Simulation summary

We ran HSE06+D3(BJ) on Hf4ZrS4Se6 (Cm) (remark: doubtful) and found that its electron effective mass is 0.63 electron masses.
When ordered Mg0.5Cd0.25Zn0.25Se (P3m1) is calculated with PBEsol, the electron effective mass is 0.12 electron masses.
We ran r2SCAN+D3(BJ) on an atomically thin sheet of Al2S2Se (C2/m) (N = 2 layers) (remark: doubtful) and found that its electron effective mass is 0.31 electron masses.
We ran LDA on Ca2MgMoO6 (Fm-3m) (remark: doubtful) and found that its electron effective mass is 0.95 electron masses.
We ran PBEsol on ordered VCoSi0.25Ge0.75 (P-43m) and found that its electron effective mass is 0.38 electron masses.
When Cs4RhO4 (C2/m) is calculated with mBEEF (remark: doubtful), the electron effective mass is 3.48 electron masses.
We ran r2SCAN+SOC on Cs2PbCl2Br2 (I4/mmm) and found that its electron effective mass is 0.33 electron masses.
We ran rVV10 on an atomically thin sheet of ZnAs2F12 (P-1) (N = 2 layers) and found that its electron effective mass is 0.74 electron masses.
When TlO3Br (R3m) is calculated with HSE12, the electron effective mass is 0.64 electron masses.
When barium yttrium oxide (BaY2O4) (Fd-3m) is calculated with PBEsol, the electron effective mass is 0.45 electron masses.
We ran r2SCAN+rVV10 on W2Te3S (Cm) and found that its electron effective mass is 0.50 electron masses.
We ran r2SCAN+D3(BJ) on SbSeCl (R-3m) and found that its electron effective mass is 0.26 electron masses.